VO₂ (P1̄, #2) by r2SCAN+U and HSE06 → strongest infrared line 662 cm-1, strongest infrared line's intensity 858 km/mol, total infrared intensity 3516 km/mol, highest polar longitudinal frequency 967 cm-1
Rb₃Ti₂Br₉ (Cmc2₁, #36) by r2SCAN+U+rVV10 and PBEsol+U → strongest infrared line 254 cm-1, strongest infrared line's intensity 378 km/mol, total infrared intensity 1987 km/mol, highest polar longitudinal frequency 304 cm-1
goethite (FeO(OH)) (Pnma) by r2SCAN+U and HSE06 → strongest infrared line 3349 cm-1, strongest infrared line's intensity 1515 km/mol, total infrared intensity 4278 km/mol, highest polar longitudinal frequency 3421 cm-1
Mg4W2O9 (C2/c) by r2SCAN+U and HSE06 → strongest infrared line 282 cm-1, strongest infrared line's intensity 1598 km/mol, total infrared intensity 12023 km/mol, highest polar longitudinal frequency 859 cm-1
Ba₂CuF₆ (I4/mmm, #139) by r2SCAN and HSE06 → strongest infrared line 204 cm-1, strongest infrared line's intensity 822 km/mol, total infrared intensity 1982 km/mol, highest polar longitudinal frequency 581 cm-1
Cs₂UCl₆ (P3̄m1, #164) by r2SCAN+U and HSE06 → strongest infrared line 255 cm-1, strongest infrared line's intensity 596 km/mol, total infrared intensity 1116 km/mol, highest polar longitudinal frequency 294 cm-1
AmOCl (P4/nmm, #129) by PBEsol+U → strongest infrared line 328 cm-1, strongest infrared line's intensity 1139 km/mol, total infrared intensity 1735 km/mol, highest polar longitudinal frequency 540 cm-1
La₂YSbO₇ (Imma, #74) by r2SCAN → strongest infrared line 347 cm-1, strongest infrared line's intensity 1445 km/mol, total infrared intensity 9569 km/mol, highest polar longitudinal frequency 700 cm-1
CsSi(P₂O₇)F (P2₁, #4) by r2SCAN → strongest infrared line 1141 cm-1, strongest infrared line's intensity 1315 km/mol, total infrared intensity 8264 km/mol, highest polar longitudinal frequency 1289 cm-1
Al(SO4)F (C2/c) by r2SCAN → strongest infrared line 1179 cm-1, strongest infrared line's intensity 1004 km/mol, total infrared intensity 4631 km/mol, highest polar longitudinal frequency 1305 cm-1
C18H16MnN5O4 (P-1) by r2SCAN+rVV10 and HSE06 → strongest infrared line 2099 cm-1, strongest infrared line's intensity 2732 km/mol, total infrared intensity 11318 km/mol, highest polar longitudinal frequency 3197 cm-1
LiUN₂ (I4₁/amd, #141) by r2SCAN and HSE06 → strongest infrared line 455 cm-1, strongest infrared line's intensity 4785 km/mol, total infrared intensity 8206 km/mol, highest polar longitudinal frequency 747 cm-1
cubic SnO₂ (Pa3̄, #205) by r2SCAN → strongest infrared line 471 cm-1, strongest infrared line's intensity 1516 km/mol, total infrared intensity 2340 km/mol, highest polar longitudinal frequency 693 cm-1
jadeite (NaAlSi₂O₆) by r2SCAN → strongest infrared line 992 cm-1, strongest infrared line's intensity 1213 km/mol, total infrared intensity 7374 km/mol, highest polar longitudinal frequency 1185 cm-1
MnFe(BO₃)₂ (P1̄, #2) by r2SCAN+U and HSE06 → strongest infrared line 1253 cm-1, strongest infrared line's intensity 3103 km/mol, total infrared intensity 10744 km/mol, highest polar longitudinal frequency 1409 cm-1
monetite (CaHPO₄) (P1, #1) by r2SCAN → strongest infrared line 2520 cm-1, strongest infrared line's intensity 1658 km/mol, total infrared intensity 7655 km/mol, highest polar longitudinal frequency 2930 cm-1